gaseous Hf(NiPr2)(OMe)3, name: (diisopropylamido)trimethoxohafnium
functional: ωB97M-V without VV10//ωB97X-D3(BJ)
dipole moment: 0.37 D

gaseous BBrF2
functional: ωB97X-D3(BJ)
dipole moment: 0.25 D

gaseous Zr(C5H9N2)4 (C5H9N2 has SMILES CC(=N)C=C(C)[NH-]), from the P21/c polymorph, 8 formula units per primitive cell
functional: rev-vdW-DF2
dipole moment: 0.00 D
mean Zr-N bond length: 2.300 Å

gaseous InC12ClH36N2Si4, the monomer of In2(hmds)4Cl2, from the P-1 polymorph, 2 formula units per primitive cell
functional: rev-vdW-DF2
dipole moment: 2.74 D